{"formula": "Ag2PbBr4", "sg": "C2/m", "case": "(110) slab, 12.7 Å film", "xc": "DFT (PBEsol)", "electron affinity (EA) [eV]": 4.03}
{"formula": "strontium iron niobate (Sr2FeNbO6)", "sg": "P21/c", "case": "(010) slab, 11.1 Å film", "xc": "r²SCAN+rVV10", "remark": "not the ground state", "electron affinity (EA) [eV]": 4.27}
{"formula": "InPbClI2", "case": "sheet", "xc": "r2SCAN meta-GGA", "electron affinity (EA) [eV]": 3.29}
{"formula": "AgBiOSe", "sg": "P4/nmm", "case": "(101) slab, 11.0 Å film", "xc": "HSE06 hybrid DFT", "electron affinity (EA) [eV]": 4.30}
{"formula": "cesium hexafluoroaurate (CsAuF6)", "sg": "R-3", "case": "(11-20) slab, 11.9 Å film", "xc": "DFT (PBEsol)", "electron affinity (EA) [eV]": 6.40}
{"formula": "TiMo2SiC4", "sg": "P3m1", "case": "(11-20) slab, 5.0 Å film", "xc": "HSE06 hybrid DFT", "remark": "doubtful: this k-mesh is coarse for a metal", "electron affinity (EA) [eV]": 3.89}
{"formula": "V3PO7", "sg": "R3m", "case": "(11-20) slab, 12.0 Å film", "xc": "r2SCAN meta-GGA", "electron affinity (EA) [eV]": 4.04}
{"formula": "BiIn3Te6", "sg": "P21/m", "case": "sheet, 1 layer", "xc": "r2SCAN meta-GGA", "electron affinity (EA) [eV]": 4.25}
{"formula": "Sr2ZrO4", "sg": "Pbam", "case": "(010) surface, 10.2 Å film", "xc": "DFT (PBEsol)", "electron affinity (EA) [eV]": 1.36}
{"formula": "caesium calcium bromide (CsCaBr3)", "sg": "Cmcm", "case": "(100) slab, 8.6 Å film", "xc": "BLYP", "electron affinity (EA) [eV]": 1.73}
{"formula": "CuBiSF2", "sg": "Cmcm", "case": "(100) slab, 3.8 Å film", "xc": "r2SCAN meta-GGA", "electron affinity (EA) [eV]": 3.13}
{"formula": "ScAgTe2", "sg": "P-421m", "case": "(001) surface, 9.1 Å film", "xc": "DFT-LDA", "electron affinity (EA) [eV]": 4.35}